{"formula": "Al5N2Sb2P", "sg": "Cm, no. 8", "xc": "HSE06", "calculated bandgap energy [eV]": 0.0}
{"formula": "PbO2", "sg": "I41/amd", "case": "-3% biaxial strain in the (100) plane", "lab value": "unstrained PbO2 (β, P42/mnm): optical gap 1.7 eV", "xc": "HSE06", "calculated bandgap energy [eV]": 1.0}
{"formula": "ZrTa2Mo6", "sg": "P-31m, no. 162", "xc": "HSE06", "calculated bandgap energy [eV]": 0.0}
{"formula": "In4Ga2As3PSb2", "sg": "P1, no. 1", "xc": "HSE06", "calculated bandgap energy [eV]": 0.4}
{"formula": "InGeCrF6", "sg": "P3, no. 143", "case": "+0.75% uniaxial strain parallel to [11-20]", "xc": "r2SCAN+rVV10", "calculated bandgap energy [eV]": 2.6}
{"formula": "Sc6InBi2S3", "sg": "C2/m, no. 12", "xc": "PBEsol", "calculated bandgap energy [eV]": 0.0}
{"formula": "Hf2PtSe3Te3", "sg": "Cm, no. 8", "case": "-3% [010] uniaxial strain, lateral dimensions fixed", "xc": "r2SCAN+D3(BJ)-ATM+SOC", "remark": "doubtful: the gap is so narrow that the bands may be crossed or inverted", "calculated bandgap energy [eV]": 0.1}
{"formula": "CoPt2Ni", "sg": "P2/m, no. 10", "xc": "HSE12", "calculated bandgap energy [eV]": 0.0}